* Ba2In2O5 in Ima2, Mg on In's site, site 4b at 0.25 0.56 0.03: r2SCAN with HSE06 band edges (remark: further charges may be stable) (1-/0) thermodynamic transition level above the valence band edge 0.58 eV, (1-/0) thermodynamic transition level below the conduction band edge 1.60 eV
* As1 Mg1 P1 Si1 in Cc, vacant P site (Va_P), in the growth that favours it most: r2SCAN with HSE06 band edges (remark: further charges may be stable) formation energy with the Fermi level at midgap 2.77 eV
* rutile SnO2, Ga–vacancy defect pair (Ga_Sn–Va_O): HSE06 (remark: shallow levels aren't counted) maximum stable charge 2 e, q_min (most negative stable charge) 1 e
* hexagonal La2O3 in P-3m1, Hf–vacancy pair moving on the La sublattice, charge state -2: r²SCAN migration energy for two-dimensional diffusion in the (0 0 1) plane 1.83 eV, highest transition state energy for dopant hopping 1.83 eV, upper bound to the energy barrier for migration in three dimensions 3.13 eV
* MgZnO2 in P3m1, F on O's site, site 1a at 0 0 0.61, in the growth that favours it most: r2SCAN with HSE06 band edges formation energy with the Fermi level at midgap -0.17 eV
* β-Ga2O3, C–Hf defect pair (C_O–Hf_Ga): HSE06 (remark: C_O–Hf_Ga(+5) may not be converged; the host may rearrange around C_O–Hf_Ga(+5)) metastable (4+/5+) thermodynamic transition level above the valence band edge 1.87 eV, metastable (4+/5+) thermodynamic transition level below the conduction band edge 2.31 eV
* (100) cubic Cs3Sb surface, a half layer of Cs termination above CsSb: r2SCAN+rVV10 (remark: The ionisation energy lies outside the usual range, so it may be wrong) surface relaxation Δz of the outer Cs atoms (relative to the slab center, outward positive) -0.06 Å
* Ga1 In1 O4 Zn1 in R3m, substitutional Br impurity at the O site (Br_O), site 3a at 0 0 0.36, in the growth that favours it most: r2SCAN with HSE06 band edges (remark: further charges may be stable) formation energy at the VBM for charge state 0 1.90 eV